First-principles data

At the r2SCAN+rVV10 level, the reaction Zr* + CH3CN(g) → Zr(CH3CN)* at a top Zr atom (originally bonded to 6 F; already out on the surface, 6.4 Å from its lattice site) on m-ZrO₂(1̄11) fluorinated to 18.0 F per nm² (reconstructed surface, 1.33 nm² cell) (remark: not checked against measurements; includes a rearrangement of the surface; the surface has many rebuilt forms, and lower ones may exist; the surface is metastable, as it has a lower form) shows an energy of reaction for ligand uptake of -1.51 eV.